Simulation summary

a shorted capacitor of polar (Pca21) Hf0.5Zr0.5O2 (111) between Ru(0001) electrodes, 6 cation planes thick, ordered alloy, hcp Ru strained to fit the film, abrupt single-domain model, polarization counted from cubic fluorite, with Ta in place of the metal of the electrode's first plane at its top interface, polarized toward the top interface | LDA on r2SCAN+rVV10 geometries (remark: not checked against measurements; the film became distorted at an interface) | ΔSBH_n (top interface, relative to unmodified): -0.72 eV